- ScTiP2 (P4/mmm): DFT (PBEsol) density of states within about 0.2 eV of the Fermi energy 0.474 states/eV per atom, average v$_F$ 4.882 10⁵ m/s
- Pb2SnZnTe4 (P4/mmm), at 4 GPa: PET-OMat-S (machine-learned potential) average volume per atom 30 A^3/atom
- CoAg2CuSn2 (Immm): SevenNet-l3i5 (machine-learned potential) (remark: not the ground state) formation energy 0.1 eV/atom
- W$_5$MoN$_6$ (P3m1), +1% biaxial strain parallel to (0001): HSE06 hybrid DFT density of states within about 0.4 eV of the Fermi energy 0.566 states/eV per atom
- PbTiAs2O8 (C2/m), +1.5% biaxial strain in the (010) plane: MGGAC hole effective mass (harmonic mean over directions) 1.325 m0
- Ti$_3$Mo$_5$ (Pbam): PET-MAD-S 1.6 (machine-learned potential) average volume per atom 16 A^3/atom
- In2Al4P5Sb (P3m1): SCAN+rVV10 (remark: doubtful: it includes the strain energy of another functional's geometry) formation energy -0.5 eV/atom
- C5H3At2N (Fmm2): BEEF-vdW (remark: without LO-TO splitting) highest phonon wavenumber at q = 0 (without LO–TO splitting) 3171 1/cm
- ordered Mg$_2$Cd$_{0.5}$Hg$_{0.5}$SnSe$_4$ (Pm): DFT (PBEsol) average volume per atom 28 A^3/atom
- CuSiO3 (Pmma), -2.4% biaxial strain in the (001) plane: rev-vdW-DF2 (remark: not the ground state) magnetic moment 0.2 μ_B/atom
- Chevrel-phase Mo$_3$Te$_4$, +2% [0001] uniaxial strain: HISS theoretical band gap E$_g$ 0.0 eV [lab value: unstrained Mo3Te4 (hR15, R-3): band gap 0 eV (a metal, no gap)]
- Rh5Co (P4/mmm), -3% uniaxial strain along [001]: MS1 magnetic moment 0.0 μ_B/atom
- FeAu (P4/mmm): DFT (PBEsol) magnetic moment 1.5 μ_B/atom
- C$_4$H$_9$N$_5$ (C2/c): optB88-vdW (remark: doubtful) m$_e$* 5.73 m0
- Ga7N3As3Sb (Imm2): PET-OMAD-S (machine-learned potential) lowest zone-center optical phonon frequency (negative if imaginary) 43.79 1/cm
- Cd4S2SeTe (P-4m2): PET-OMAD-S (machine-learned potential) formation energy -0.5 eV/atom
- NiGaO$_3$ (P6$_3$/mmc), cell parameters taken from MnGaO$_3$: r2SCAN meta-GGA magnetic moment 0.2 μ_B/atom
- WCrS6 (P4/nmm): DFT (PBEsol) density of states within about 0.4 eV of the Fermi energy 0.681 states/eV per atom, spin polarization near the Fermi level 14.66 %, max. atomic spin moment m$_s$ 0.333 Bohr magnetons
- ordered Ge$_{0.5}$Si$_{3.5}$C (Imm2), at p = 3 GPa: DFT-LDA theoretical band gap E$_g$ 0.0 eV
- InAl$_6$BN$_8$ (P3m1): rev-vdW-DF2 hole effective mass (harmonic mean over directions) 0.788 m0
- Ga$_2$Al$_2$B$_3$As$_7$ (R3m), (0001) in-plane biaxial strain of +3%, no out-of-plane cell relaxation: PET-OMAD-S (machine-learned potential) strain energy 19.10 meV atom⁻¹, average in-plane stress (tensile positive) 5.164 GPa
- Fe5CoRh2 (I4/mmm), -0.75% biaxial strain in the (001) plane: HSE06 hybrid DFT average volume per atom 13 A^3/atom
- Mg2Cd2S3Se (Cmm2): r2SCAN meta-GGA (remark: without LO-TO splitting) highest phonon wavenumber at q = 0 (without LO–TO splitting) 336 1/cm
- HfNbPtS6 (P3m1), -4.5% biaxial strain in the (0001) plane, other dimensions held: HSE06+D3(BJ) theoretical band gap E$_g$ 0.0 eV